| formula | symmetry | system | functional | remark | result |
|---|---|---|---|---|---|
| gamma-lithium nitridoborate | - | neutral B vacancy (VB), 24-atom cell | PBE0 | - | calculated gap between filled and empty levels 2.525 eV; net spin moment of the cell 1 μB; largest spin moment on one atom 0.339 μB |
| Ta3NbN4 | Cmm2 | S substituting for N (next to 2 Nb and 4 Ta), 25% S | GGA-PBE | - | calculated gap between filled and empty levels 0.000 eV |
| defect chalcopyrite zinc indium selenide | - | neutral In vacancy (VIn) (site 1 of 2), 35-atom cell | B3LYP | - | calculated gap between filled and empty levels 1.472 eV; net spin moment of the cell 1 μB; largest spin moment on one atom 0.299 μB |
| marcasite iron disulphide | Pnnm | neutral S-on-Fe antisite (SFe), under +2% of biaxial strain in the (001) plane, 24-atom cell | GGA-PBE | doubtful: the moment doesn't fit the electron count, so bands are partly filled on this k-mesh | calculated gap between filled and empty levels 0.000 eV |
| potassium hexafluorobismuthate | Ia$\bar{3}$ | Rb atom occupying a K lattice site, 1 in every 4 substituted | PBE0@PBE | - | calculated gap between filled and empty levels 5.799 eV |
| Hf2ZrSe6 | P-3m1 | neutral Hf-on-Zr antisite, 36-atom cell | PBE+D3(BJ) | - | calculated gap between filled and empty levels 0.149 eV |
| Li2PNO6 | R32 | Pt substituting for Li, 7.14% Pt | r2SCANh | - | calculated gap between filled and empty levels 0.000 eV; net spin moment of the cell 1 μB; largest spin moment on one atom 0.865 μB |
| BaI2 (barium diiodide) | P-62m | Te at the I position (TeI) (11-fold site), 5.56% Te | PBE0 | - | calculated gap between filled and empty levels 2.245 eV; net spin moment of the cell 1 μB; largest spin moment on one atom 0.431 μB |
| TaNbSb2 | P1 | Ti at the Ta position (TiTa) (site 3 of 4), 12.5% Ti | GGA-PBEsol | - | calculated gap between filled and empty levels 0.000 eV |
| InGa3N4 | P3m1 | neutral In vacancy, 32-atom cell | HSEsol | - | calculated gap between filled and empty levels 0.722 eV; largest spin moment on one atom 0.532 μB |
| Cd5SeTe4 | R3m | Sb substituting for Te (site 1 of 4), 25% Sb | PBE+D3(BJ) | - | calculated gap between filled and empty levels 0.000 eV |
| SnGe | P6_3mc | - | GGA-PBE | - | calculated gap between filled and empty levels 0.000 eV |
| TlAlPAs | P3m1 | Sn at the Tl position (SnTl), 1 in 9 | GGA-PBEsol | - | calculated gap between filled and empty levels 0.000 eV |
| zinc-blende SiGe | - | neutral Ge vacancy (VGe), 32-atom cell | r²SCAN | doubtful: the moment doesn't fit the electron count, so bands are partly filled on this k-mesh | calculated gap between filled and empty levels 0.000 eV |
| WMo3S8 | P-6m2 | neutral W vacancy, 48-atom cell | PBE+D3(BJ) | - | calculated gap between filled and empty levels 0.000 eV |
| Pb2HfTiO6 | P4mm | neutral Hf self-interstitial (Hf_{i}), 30-atom cell | HSE | - | calculated gap between filled and empty levels 0.924 eV |
| B3 aluminium phosphide | - | neutral P vacancy (VP), 54-atom cell | PBE+D3(BJ) | - | calculated gap between filled and empty levels 0.000 eV |
| InGaN2 | P3m1 | P at the N position (PN) (site 5 of 6), 1 in 18 | DFT-LDA | - | calculated gap between filled and empty levels 0.000 eV |
| TiSn2S4Se2 | P3m1 | Al at the Sn position (AlSn) (next to 3 S and 3 Se), 12.5% Al | SCAN | - | calculated gap between filled and empty levels 0.000 eV |
| Te2S | C2 | Sb at the Te position (SbTe), 1 in 16 | GGA-PBEsol | - | calculated gap between filled and empty levels 0.000 eV |
| Ge2SiC3 | Cm | - | DFT-LDA | - | calculated gap between filled and empty levels 0.163 eV |
| W4SSe7 | P3m1 | neutral Se vacancy (VSe) (site 2 of 7), 36-atom cell | PBE0@PBE | - | calculated gap between filled and empty levels 1.419 eV |
| GeSi5C5Sn | Cm | - | GGA-PBEsol | - | calculated gap between filled and empty levels 0.043 eV |
| In2GaP3 | P3m1 | Si at the P position (SiP) (site 5 of 6), 16.7% Si | vdW-DF2 | - | calculated gap between filled and empty levels 0.000 eV |
| Ge3Si3N8 | P-6 | C substituting for N (next to 3 Si), 1 in 16 | mBJ | - | calculated gap between filled and empty levels 2.633 eV |
| Rb2ZnNiCl6 | P-3 | - | DFT-LDA | - | calculated gap between filled and empty levels 0.955 eV |
| InFe3O6 | R3 | neutral O vacancy (site 2 of 2), 40-atom cell | GGA-PBEsol | - | calculated gap between filled and empty levels 0.000 eV |
| cadmoselite (cadmium(II) selenide) | - | Sb at the Se position (SbSe), 25% Sb | r²SCAN | - | calculated gap between filled and empty levels 0.000 eV |
| HfZrS3Se | P3m1 | Bi at the Se position (BiSe), 1 in 4 | DFT-LDA | - | calculated gap between filled and empty levels 0.000 eV |
| LaYAl2O6 | R32 | Pb at the Al position (PbAl), 1 in 8 | HSE06@PBE | - | calculated gap between filled and empty levels 1.101 eV; net spin moment of the cell 1 μB; largest spin moment on one atom 0.242 μB |
| WMoSTe3 | P3m1 | neutral S vacancy, 24-atom cell | HSEsol | doubtful: the step to a band edge, which was taken from another method's bands, may not hold here | calculated gap between filled and empty levels 0.000 eV |
| Zn2HgSeTe2 | P3m1 | - | GGA-PBE | - | calculated gap between filled and empty levels 0.000 eV |